Computed values

Compound	Symmetry	System	Theory	Remark	Result
amorphous InGaZnO<sub>4</sub>	-	O atom (bonded to 3 In and 1 Ga; 3.81 Å from the defect) at an O vacancy holding one H (charge -1; as H on metal; the missing O was bonded to 1 In and 3 Zn; nearest metals In at 1.4 Å, Zn at 2.2 Å, Zn at 2.4 Å, Zn at 3.0 Å and In at 3.2 Å)	r2SCAN	such values missed their lab check; a learned potential made the glass; metals trap two of the electrons, and in HSE06 such forms are almost never as stable as charge +1; includes a lasting rearrangement of the glass	¹⁷O C_Q -1.55 MHz; EFG asymmetry parameter η 0.88
the reaction CHCHC* → CHC* + CH* on Co/Si-terminated CoSi(100)	-	-	r2SCAN+rVV10//rev-vdW-DF2	the same calculation in rev-vdW-DF2 missed its lab check; the slab's lower magnetic state isn't used	energy barrier for the surface reaction from the adsorbed initial state 1.83 eV
the reaction Cu(dmap)2* → Cu(CH3N(CH3)CH2C(CH3)O)(dmap)* + H* on Al-terminated θ-CuAl2(001) precovered with 21.9 Cu per nm²	-	1.83 nm² cell, dmap: 1-dimethylamino-2-propoxide	RPBE//rev-vdW-DF2	the layer has a lower arrangement that the search missed; the barrier may be far too high, as the path may not begin at the reactant's lowest pose; the surface itself rearranges; the layer rearranges into a lower form than its reference; the layer is metastable; it binds differently on the clean surface	coverage-induced shift of the transition-state energy from its clean-surface value, both relative to the gas phase 0.70 eV
a-SiO<sub>2</sub> with a surface OH coverage of 4.1 per nm²	-	reaction RuCpEt(CO)2 → Ru(C5H5)Et(CO)* + CO (RuCpEt(CO)2 = dicarbonyl(cyclopentadienyl)(ethyl)ruthenium) at a full inhibitor layer of (dimethylamino)trimethylsilane (bound by SiMe3(NMe2) + H* → SiC3H9* + C2H7N; 2.8 per nm²), less one molecule per cell,, lateral cell area 1.45 nm², under 10 Pa of gas	transition-state theory on rev-vdW-DF2//r2SCAN+rVV10	not checked against measurements; one patch of a glass that a learned potential made; the slab has a lower form; with estimated vibrations	log10 of the rate constant from the adsorbed state in s⁻¹ at 250 °C -9.9
SiH2(NHtBu)2 adsorbed on Ru(0001), with a quarter layer of O in hcp hollows (2×2)	-	molecular adsorption, coverage 0.57 nm⁻²	rev-vdW-DF2	not checked against measurements; at best metastable, as a reacted form is lower in r2SCAN+rVV10	adsorption energy, defined as E(adsorbate/surface) − E(surface) − E(free adsorbate) -1.63 eV
sulfur on Ni sites in the NiAl(110) / Si-terminated 3C-SiC(111) coincidence interface	-	A = 1.16 nm² per solute, coincidence lattice of 10:14 surface meshes, azimuthal rotation 10.9°, SiC strained by 1.4% and -0.6%	r2SCAN	not checked against measurements; an idealized interface, with no sites tried inside the SiC	energy of the solute at its most stable segregation site minus that on a substitutional site in bulk NiAl -2.49 eV
h-BN-like Al<sub>0.67</sub>Sc<sub>0.33</sub>N with 8.33% Y substitution on the cation sublattice, layers constrained to be planar	-	fully relaxed Al<sub>28</sub>Sc<sub>16</sub>Y<sub>4</sub>N<sub>48</sub> supercell, one special quasi-random structure	r2SCAN+rVV10	-	volume per cation site 23.04 Å³; unit-cell c/a ratio 1.255
unsupported (110) nanosheet comprising 4 cationic layers of orthorhombic Pbcn-Hf<sub>0.5</sub>Zr<sub>0.5</sub>O<sub>2</sub>	-	bare slab with cations ordered in alternating Hf and Zr planes, Miller indices for a 5.0 × 5.7 × 5.2 Å cell	PBEsol on r2SCAN+rVV10 geometries	not checked against measurements	surface energy γ (mean of both faces) 1.41 J/m2; E − E(bulk monoclinic P21/c) 578.2 meV per cation; parent-crystal ΔE vs. bulk monoclinic (P21/c) 146.6 meV per cation; absolute vacuum-level difference between the two surfaces 0.00 eV
Si–Cs pair (neutral atoms, isolated)	-	lowest state found, E(AB) − E(A) − E(B)	scalar-relativistic PBE0	not checked against measurements	interatomic potential at 0.6 Å 842.0 eV; interatomic potential at 0.7 Å 513.5 eV; interatomic potential at 0.8 Å 324.2 eV; interatomic potential at 0.9 Å 216.0 eV; interatomic potential at 1 Å 150.0 eV; interatomic potential at 1.1 Å 106.4 eV
[In(C<sub>6</sub>H<sub>4</sub>O<sub>2</sub>)(H<sub>2</sub>O)<sub>4</sub>]⁺(aq) + C<sub>6</sub>H<sub>4</sub>O<sub>2</sub>²⁻(aq) ⇌ [In(C<sub>6</sub>H<sub>4</sub>O<sub>2</sub>)<sub>2</sub>(H<sub>2</sub>O)<sub>2</sub>]⁻(aq) + 2 H<sub>2</sub>O	-	ligand, in any protonation state: catecholate	r2SCAN-D4/SMD//B3LYP-D4 with no outer waters	the same calculation in ωB97M-V/SMD missed its lab check; the method's mean absolute error on like measurements is 8.8 log units	log stability constant (log₁₀ K) at 25 °C 29.5
amorphous SiO<sub>2</sub> on an amorphous InGaZnO<sub>4</sub> substrate (structural model 2)	-	O atom (bonded to 2 Ga at 1.86 to 1.96 Å and 1 Zn at 1.93 Å; 3.1 Å from the defect's centre; 3.4 Å into the amorphous InGaZnO4 from the interface) at an O vacancy with added 2 F (charge 0; 2.9 Å into the amorphous InGaZnO4 from the interface) in a stack	HSE06	one small model of the interface; includes a wider rearrangement of the stack	q_O (IAO, ground state) -0.95 e
monoclinic HfO2	P21/c	Se on O's site, on the O site with 4 Hf neighbours at a mean 2.20 Å, net spin 0 μB at charge +4 and 1 μB at charge +3, in a metastable form at charge +3	HISS	it has rearranged away from the named sites; one charge is never the lowest (negative U); an unsure charge correction; this method missed its lab check	(4+/3+) charge transition level above the VBM 3.23 eV; (4+/3+) charge transition level below the CBM 3.35 eV
a-InGaZnO (In:Ga:Zn = 3:1:1)	-	In atom (bonded to 6 O; to 5 O without the defect; 2.73 Å from the defect) at interstitial H (charge -1; as a hydroxyl; nearest metals In at 2.7 Å, In at 2.7 Å, In at 3.0 Å, In at 3.3 Å and In at 3.5 Å)	HSE06 on r2SCAN geometries	such values missed their lab check, which had only other elements; a learned potential made the glass; it may ionize in a larger cell; metals trap two of the electrons, and in HSE06 such forms are almost never as stable as charge +1; the sign means little, as η is near 1	¹¹⁵In C_Q 246 MHz
amorphous Si3N4 with 4.3 NH2 and 4.3 NH per nm²	-	tricarbonyl(trimethylenemethane)ruthenium adsorbed on a full inhibitor layer of butanoic acid (bound by nPrCOOH + NH2* → C4H7O2* + NH3; 4.3 per nm²), 1.16 nm² cell, gas at 10 Pa	transition-state theory on ωB97M-V//r2SCAN+rVV10	not checked against measurements; one patch of a glass that a learned potential made; the slab has a lower form; with estimated vibrations	log10(equilibrium coverage) of the molecularly adsorbed species at 250 °C, as a fraction of sites and with reactions neglected -8.5
amorphous TiO2 with 4.1 OH per nm²	-	reaction O-H* + MoCp2H2 → O-MoH(C5H5)2* + H2 (MoCp2H2 = bis(cyclopentadienyl)dihydridomolybdenum), 1.46 nm² cell, gas at 10 Pa	transition-state theory on r2SCAN+rVV10	this method missed its lab check on sticking probabilities; one patch of a glass that a learned potential made	Arrhenius activation energy of the surface reaction starting from the adsorbed state at 250 °C 1.37 eV; base-10 logarithm of the Arrhenius A factor for reaction from the adsorbed precursor state in s⁻¹ at 250 °C 13.7; log10 of the rate constant from the adsorbed state in s⁻¹ at 250 °C 0.5; lg(k<sub>rev</sub>/s⁻¹), T = 250 °C 5.8; log10 of the reaction probability at 250 °C -5.1
alpha-Al<sub>2</sub>O<sub>3</sub>	R-3c	migration of the Co interstitial, path: the lowest for long-range travel within one plane, charge +1	HSE06	the supercell may bias an open shell's anisotropy; not checked against measurements	lowest principal value of the migration dipole tensor, P<sub>saddle</sub> − ⟨P<sub>ground</sub>⟩ with the ground state averaged over its orientations (positive when it dilates the lattice) 2.5 eV; intermediate principal value of the saddle-point elastic dipole tensor relative to the orientation-averaged ground state (positive = expansive) 8.2 eV; largest principal value of the saddle-point elastic dipole tensor relative to the orientationally averaged ground-state dipole tensor (positive for lattice expansion) 17.0 eV
PtPb<sub>3</sub>Bi	P4<sub>2</sub>/mnm	r2SCAN-relaxed structure	HSE06 + Boltzmann transport with a constant mean free path	not checked against measurements; without dispersion, so weakly bound layers or chains may lie too far apart	transverse Lorentz-force magnetoresistance Δρ/ρ (mean over three axes, B × MFP = 100 T nm) 6.3 %; transverse Lorentz-force magnetoresistance Δρ/ρ (mean over three axes, B × MFP = 1000 T nm) 110 %; longitudinal Lorentz-force magnetoresistance Δρ/ρ<sub>0</sub> (three-axis mean, B × mean free path = 100 T nm) 2.7 %; longitudinal Lorentz-force magnetoresistance Δρ/ρ<sub>0</sub> (three-axis mean, B × mean free path = 1000 T nm) 36 %
shorted metal-ferroelectric-metal structure of Pca2_1 ZrO<sub>2</sub>(001) with Ti(0001) as top and bottom electrodes	-	hcp titanium constrained to the film's in-plane cell, film 8 cationic layers thick, one domain, sharp interfaces, polarization defined against the cubic fluorite parent	spin-polarized r2SCAN+rVV10 on geometries relaxed without spin	the same calculation in r2SCAN+rVV10 missed its lab check; includes any change in the interface's bonding	change in electron Schottky barrier height on polarization reversal (P away from minus toward the electrode) 0.07 eV
the reaction SiC* → C* + Si* on Al/Ir-terminated IrAl(110)	-	-	harmonic transition-state theory on rev-vdW-DF2	this method missed its lab check on barriers	log10(k<sub>1</sub>/s⁻¹), forward step, T = 200 °C 7.6; log10(k<sub>1</sub>/s⁻¹), forward step, T = 300 °C 8.6; log10(k<sub>1</sub>/s⁻¹), forward step, T = 400 °C 9.2; common logarithm of the rate constant of the back reaction in s⁻¹ per site, at 300 °C and unit coverages 6.3
4H-SiC(0001), with one OH on each top Si atom	-	band of the Si-O stretch of OH bonded to Si (mixed with the motion of the slab's own bonds; 2 modes per cell) at the reacting site before the step O-H* + SiMe3(NMe2) → O-SiMe3* + HNMe2, 1.0 nm² cell	rev-vdW-DF2	an idealized termination	harmonic freq. (intensity-weighted avg.) 834 cm⁻¹
dissociation step cyclo[C(CH<sub>2</sub>CH<sub>3</sub>)(SiI)CHCHCHCH]_ads → CpEt_ads + SiI_ads on the CoSi<sub>2</sub>(111) slab terminated by Si	-	-	optB88-vdW//rev-vdW-DF2	the same calculation in rev-vdW-DF2 missed its lab check	energy barrier for the surface reaction from the adsorbed initial state 0.85 eV
diamond cubic Si	-	Hf in an interstitial position (Hf<sub>i</sub>), most stable configuration of each charge state	HSE06	the spin is unsure	formation energy relative to the unstrained crystal at -1.5% hydrostatic volume strain, defect charge 0 106 meV; formation energy relative to the unstrained crystal at +1.5% hydrostatic volume strain, defect charge 0 -101 meV; strain-induced change in formation energy of the defect in charge state 0, most favourable orientation, (001) biaxial strain of -2% 134 meV; strain-induced change in formation energy of the defect in charge state 0, most favourable orientation, (001) biaxial strain of +2% -235 meV; ΔE<sub>form</sub> (-1% strain, uniaxial stress ∥ [110], q = 0, most stable orientation) 29 meV; ΔE<sub>form</sub> (+1% strain, uniaxial stress ∥ [110], q = 0, most stable orientation) -52 meV
Mg–Rh pair (neutral atoms, isolated)	-	lowest state found, E(AB) − E(A) − E(B)	scalar-relativistic ωB97M-V	not checked against measurements	interatomic potential at 0.5 Å 1042.4 eV; interatomic potential at 0.6 Å 588.3 eV; interatomic potential at 0.7 Å 355.2 eV; interatomic potential at 0.8 Å 222.6 eV; interatomic potential at 0.9 Å 141.9 eV; interatomic potential at 1 Å 90.22 eV
TiSi<sub>2</sub>	Fddd	0.2 at.% Si-rich, lattice parameters ordered a < b < c	PBEsol + transition-state theory with r2SCAN vibrations	the same calculation in r2SCAN missed its lab check on diffusion in compounds; leaves out a mechanism that could be faster; a lower path may exist	local Arrhenius slope at 300 °C, as an activation energy, of the net-transport (not tracer) diffusivity of Ti in the b direction 4.48 eV; log10 of the mass-transport (non-tracer) diffusion coefficient of Ti along the b axis in cm²/s at 100 °C -62.6; log10 of the mass-transport (non-tracer) diffusion coefficient of Ti along the b axis in cm²/s at 300 °C -41.4; log10 of the mass-transport (non-tracer) diffusion coefficient of Ti along the b axis in cm²/s at 400 °C -35.6
amorphous In-Zn oxide (In:Zn = 2:1)	-	O atom (bonded to 3 In and 1 Zn at 2.04 to 2.57 Å), defect-free, quenched sample 2	r2SCAN	such values missed their lab check; a learned potential made the glass	¹⁷O C_Q 1.90 MHz; EFG asymmetry parameter η 0.61
Ti-substituted ZrO<sub>2</sub> with the tetragonal P42/nmc structure and an Ti cation fraction of 6.25%	-	in-plane lattice fixed to the polar phase's (111) plane at 0% biaxial strain, most stable orientation of this phase, one Zr<sub>30</sub>Ti<sub>2</sub>O<sub>64</sub> special quasirandom structure	LDA	the same calculation in r2SCAN+rVV10 missed its lab check	average low-frequency dielectric constant at constant strain 43.6; static ε^S<sub>33</sub> in the film frame, fourfold axis at ~55° to the film normal 37.5; smallest eigenvalue of the static ε<sub>r</sub> tensor at zero strain change 20.8; intermediate principal static dielectric constant at constant strain 44.2; largest eigenvalue of the static dielectric tensor at fixed strain 65.6
gallium substituting for a single silicon atom 3.1 Å beneath the nickel-terminated (100) surface of delta-Ni<sub>2</sub>Si	-	b < a < c setting	RPBE on rescaled rev-vdW-DF2 geometries	the same calculation in rev-vdW-DF2 missed its lab check on pure metals; the clean slab may be magnetic	energy change on replacing one silicon atom with gallium drawn from gaseous GaH<sub>3</sub> less 3/2 H<sub>2</sub>, the removed atom going to solid silicon -0.49 eV
a-In-Ga-O (cation ratio In:Ga = 1:1)	-	O atom (bonded to 2 In and 1 Ga; 3.23 Å from the defect) at interstitial H (charge +1; as a hydroxyl; nearest metals In at 2.6 Å, In at 2.7 Å, In at 2.7 Å, In at 3.0 Å and Ga at 3.0 Å)	r2SCAN	not checked against measurements; a learned potential made the glass; includes a lasting rearrangement of the glass; without the cell's charged background, about 0.2 eV higher per unit of positive charge; with the core hole its sign may differ	initial-state O 1s core-level shift (CLS) from the mean O binding energy in the defect-free film 0.30 eV; defect-induced initial-state shift in the O 1s binding energy of the same atom -0.09 eV
amorphous In-Ga-Zn oxide (In:Ga:Zn = 1:3:2)	-	O vacancy (charge +1; the missing O was bonded to 3 Ga; nearest metals Ga at 1.7 Å, Ga at 1.9 Å, Ga at 2.2 Å, Ga at 3.4 Å and Ga at 3.5 Å)	HSE06 on r2SCAN geometries	not checked against measurements; a learned potential made the glass; this form is never the stable one in HSE06	RMS field spread σ<sub>B</sub> of the whole In, Ga and H EPR hyperfine pattern about its center of gravity 60.2 mT; RMS field spread σ<sub>B</sub> of the whole In, Ga and H EPR hyperfine pattern about its center of gravity (largest single-nucleus contribution excluded) 15.6 mT; participation ratio P of the spin distribution (~170-atom cell, whole cell = 1) 0.039
N on O's site in amorphous In-Ga-Zn oxide (In:Ga:Zn = 2:1:1)	-	at an O site originally bonded to Ga at 1.87 Å, In at 2.05 Å, In at 2.14 Å, Fermi level at the conduction band minimum, against ½N2 and ½O2	r2SCAN	a learned potential made the glass; not checked against measurements, and a related check on crystals missed; one site in one model; the holes would rather be in the valence band	charged-state formation energy (q = +1) 5.73 eV
Si-N bond scission by aqueous HCl in Si(OH)<sub>3</sub>-NH<sub>2</sub> (a model cluster for Si3N4)	-	associative mechanism, 3 additional explicit waters, preformed etchant complex at 1 mol/L	ωB97M-V/C-PCM//B3LYP-D4	this method missed its lab check; ωB97M-V's Si-N barriers are far below those from measured etch rates	Δ‡G at 25 °C (greatest increase from the reactants or any preceding local minimum) 48.8 kJ mol⁻¹; log10 of the per-bond transition state theory rate in s⁻¹ at 25 °C with 1 M preformed etchant complex 4.2
MoN(CO)<sub>3</sub>* → MoN(CO)<sub>2</sub>* + CO* on the Mo/N-terminated β-Mo<sub>2</sub>N(001) surface	-	-	RPBE//rev-vdW-DF2	no saddle, and the path may rise further	proposed-path barrier height above the adsorbed initial state 0.47 eV